| crystal | space group | case | functional | result |
|---|---|---|---|---|
| HfSSe | P3m1, no. 156 | - | PET-OMat-S+D3(BJ) (machine-learned potential) | Voigt–Reuss–Hill shear modulus 28.55 GPa; Hill-averaged Young's modulus 69.54 GPa; elastic stiffness coefficient c11 131.3 GPa; elastic stiffness coefficient c12 28.67 GPa; elastic stiffness coefficient c13 11.42 GPa; elastic stiffness coefficient c33 49.78 GPa |
| Co3Ni2Si10 | Immm, no. 71 | - | SevenNet-l3i5 (machine-learned potential) | Voigt–Reuss–Hill shear modulus 34.65 GPa; Hill-averaged Young's modulus 97.57 GPa; Poisson's ratio νH in the Hill approximation 0.408; vL (polycrystal) 6.737 km s⁻¹; polycrystalline shear wave velocity 2.655 km s⁻¹; θD from the mean sound velocity 381.4 K |
| Ga5P4As | Imm2, no. 44 | lattice parameters set to Al5P4As values | PET-OMat-S+D3(BJ) (machine-learned potential) | Voigt–Reuss–Hill shear modulus 48.07 GPa; Hill-averaged Young's modulus 119.5 GPa |
| MgHfAs2 | I-42d | - | DFT (PBE) | Voigt–Reuss–Hill shear modulus 12.38 GPa; Hill-averaged Young's modulus 34.46 GPa; elastic stiffness coefficient c11 66.96 GPa; elastic stiffness coefficient c12 45.56 GPa; elastic stiffness coefficient c13 47.74 GPa |